Simulation summary

compound; space group; theory; thermal pressure coefficient at 300 K from a machine-learning potential [MPa/K]
CoNbO₄; No. 12; PET-OMAD; 1.99
CuCrO₂ (cuprous chromite); No. 166; PET-OMat; 2.38
BaCaAu₂Ge₂; No. 164; PET-OMat; 2.41
CsTaO₂Cl₂; No. 189; PET-OMAD; 1.01
BaTa₂O₆ (barium metatantalate); No. 123; PET-OMAD; 3.22
LaCuO₂; No. 166; PET-MAD; 1.21
Li₂CoSiO₄ (lithium cobalt silicate); No. 7; PET-OMat; 3.64
Mg₄NiO₅; No. 166; PET-OMat; 5.26
CsRbF2; Fd-3m; PET-OMAD; 3.21
PbSb2O6-type SrSb2O6; P-31m; PET-OMAD; 1.02
NaScSi₂O₆; No. 15; PET-OMAD; 1.87
NaLi₂YP₂; No. 164; PET-OMAD; 3.36
Ta3Os9Si3B2; P-62m; PET-OMAD; 5.14